First-principles data

Crystal  Space group  System  Theory  Strain perpendicular to the (0001) plane [%]
BaSrZr2O6  R3m  +1.5% biaxial strain in the (0001) plane  PBEsol  -1.242
pilsenite (Bi4Te3)  R-3m  -1.5% biaxial strain in the (0001) plane  PBE  1.902
MgCdGeSiO6  R3  +3% biaxial strain in the (0001) plane  r²SCAN  -1.878
C6TaV4W  No. 174  (0001) in-plane biaxial strain of +0.8%  r²SCAN  -0.335